crystal; case; method; remark; result
C at the Ru(0001)/bcc Ta(110) coincidence interface; one impurity atom per 0.76 nm², near-coincidence match of 6:5 surface cells, in-plane rotation 19.5°, misfit accommodated by straining the tantalum 0.2% and -1.8%; DFT-PBEsol; "not checked against measurements; an idealized interface, with no sites tried inside the Ta"; E_seg at the most stable segregation site, relative to an interstitial site in bulk Ru (negative if bound) -1.69 eV
B at the (21-31) twin interface of hcp Ru; X_Ru substitutional at the GB, distance to GB plane 1.3 Å, one X atom per 0.93 nm²; DFT-r2SCAN; this method missed its lab check; E_seg vs. interstitial solute in bulk Ru (E_seg < 0: segregation favored) -0.96 eV